Q: What does PBEsol give for potassium sodium niobate (KNaNb2O6) (Cm) (remark: without LO-TO splitting)?
A: The top zone-centre optical mode is 880 cm-1.

Q: What does SevenNet-0 (machine-learned potential) give for Ba4Bi2N2PbSr (Cmmm)?
A: The lowest zone-center optical phonon frequency (negative if imaginary) is -54.39 cm-1.